1. the second intermediate in the aqueous cleavage of the Si-P bond of SiH2(OH)-PH2 (a cluster model of phosphorus-doped silicon) by water (helped by H3PO4), 3 further explicit waters, etchant at 1 mol/L, associative path; at this point: adduct: B3LYP-D4/C-PCM Si-P distance (bond to the leaving group) 2.565 Å